DFT results

1. Ca2TiSnO6 in Fm-3m, #225: WC (remark: doubtful) conduction-band effective mass 2.08 m0
2. CsRbK2ZnP2 in R3m, #160: PBEsol+U conduction-band effective mass 0.27 m0
3. Rb4HClBr2 in P2/m, #10: r2SCAN+rVV10 (remark: doubtful) conduction-band effective mass 0.93 m0
4. Ba6MgZnO8 in R32: DFT-PBEsol conduction-band effective mass 0.55 m0
5. Mg3ZnSe4 in P-43m: PBEsol+D3(BJ) conduction-band effective mass 0.16 m0
6. SrZnOTe in Cmc21: DFT-r2SCAN conduction-band effective mass 0.22 m0
7. CaMgIn2I6 in Pm, #6: rVV10 conduction-band effective mass 0.56 m0
8. Cu2GaAlSe2S2 in P1, #1: DFT (LDA) conduction-band effective mass 0.13 m0
9. RbIn2TlSe4 in P-6m2, #187: TASK conduction-band effective mass 0.34 m0
10. LuAlB2O6 in R-3: OFR2 conduction-band effective mass 1.33 m0
11. NaHg2GaTe4 in I-42m, #121: DFT-HSE06 conduction-band effective mass 0.08 m0
12. KSc2NbO6 in R3, #146: r2SCAN+D3(BJ) (remark: doubtful) conduction-band effective mass 3.44 m0
13. ZnPb2HgS4 in P-42m, #111: DFT (LDA) conduction-band effective mass 0.31 m0
14. Ga2Al2P3Sb in P3m1, #156: MN15-L (remark: doubtful: the gap is so narrow that the bands may be inverted) conduction-band effective mass 0.33 m0
15. PbVAsO6 in P312, #149: r2SCAN+SOC (remark: doubtful) conduction-band effective mass 1.39 m0
16. Li2Al2SSe3 in C2, #5: rVV10+U conduction-band effective mass 0.28 m0
17. Ga4B2N4AsP in Cm: SCAN+rVV10 conduction-band effective mass 0.22 m0
18. CaSnSSe in Pmm2: DFT-r2SCAN (remark: doubtful: the gap is so narrow that the bands may be inverted) conduction-band effective mass 0.20 m0
19. PbGe2Si5 in I-42m, #121: GLLB-SC conduction-band effective mass 0.24 m0
20. PtS2Cl2 in C2/m, #12: r2SCAN+D3(BJ) (remark: doubtful) conduction-band effective mass 1.00 m0
21. CaSn2Te3 in P-3m1, #164: BLYP conduction-band effective mass 0.18 m0
22. LuAuOS in Cmme, #67: DFT-PBEsol (remark: doubtful: the gap is so narrow that the bands may be inverted) conduction-band effective mass 0.59 m0
23. K2BeGeCl6 in R3, #146: DFT-PBEsol conduction-band effective mass 0.95 m0
24. NaMgTlF4 in I4mm, #107: rSCAN conduction-band effective mass 0.56 m0
25. Sc3Y2GaN6 in P-6m2: vdW-DF2 conduction-band effective mass 0.57 m0
26. CaSnTi2O6 in Amm2, #38: DFT-r2SCAN (remark: doubtful) conduction-band effective mass 1.37 m0
27. Al4BSb5 in Imm2, #44: DFT-r2SCAN (remark: doubtful) conduction-band effective mass 0.19 m0
28. Ga4NPSbAs in I-4: mBJ (remark: doubtful) conduction-band effective mass 0.12 m0
29. NaAlPo2 in I4/mcm: vdW-DF-C09 conduction-band effective mass 0.23 m0
30. Rb2PBr5 in I4mm, #107: rMGGAC conduction-band effective mass 0.71 m0
31. RbCdLaF6 in P312, #149: DFT-r2SCAN conduction-band effective mass 0.65 m0
32. SrCaCl4 in P4/mmm, #123, m/n superlattice, m = 1, n = 1: DFT (LDA) (remark: doubtful) conduction-band effective mass 0.68 m0